Computed values

| formula | system | method | remark | result |
|---|---|---|---|---|
| the reaction Rh(hfac)(CO)2* → Rh(CO)2* + hfac* on Rh(111) precovered with 7.6 O per nm² | 1.57 nm² cell, hfac: hexafluoroacetylacetonate | r2SCAN+rVV10//rev-vdW-DF2 | the same calculation in rev-vdW-DF2 missed its lab check on clean surfaces' barriers; the layer rearranges into a higher form than its reference, and a lower one may exist; the layer has a lower arrangement that the search missed; the barrier may be too high, as the path starts above the reactants' lowest state; the search may have missed a lower arrangement of the layer; the slab's lower magnetic state isn't used | barrier height from the adsorbed reactant to the transition state 2.52 eV |
| beta-gallium(III) oxide | C dopant on an O site next to a Mg dopant on a Ga site, charge 0, spin 1/2, on the O site with 3 Ga at a mean 1.91 Å and the Ga site with 6 O at a mean 2.00 Å, about C1 symmetry, nucleus: Ga with 3 O at 1.83 to 1.89 Å and 1 C at 1.93 Å, 1.93 Å from the atom with the most spin | DD-PBE0 on HSE06 geometries | - | nuclear quadrupole coupling constant (NQCC) of gallium-69 -44.2 MHz; Voronoi atomic spin population ρ 0.015 electrons |